crystal, symmetry, case, functional, calculated widest gap near the Fermi level [eV], calculated gap between filled and empty levels [eV], observed
ferroelectric LiO3Ta, R3c, "Nb(Li) defect, 1 in 8", r²SCAN+D3(BJ), 2.825, 0.627, undoped LiO3Ta (R3c): band gap = 4.7 eV
thenardite-type Cd2O4Si, -, "v(O)^{×} defect, 28-atom cell", HSE06, 2.534, 2.534, -
triclinic CaF6HgTl2, P1, -, DD-r²SCANH, 6.106, 6.106, -
monoclinic KSTl, P21/m, "Tl(K)^{×} defect, 36-atom cell", HSE06, 2.248, 2.248, -